Computed values

According to perturbation theory (r2SCAN), chalcopyrite CdGeP2 (space group I-42d) has an AMSET input high-frequency relative permittivity of 10.8.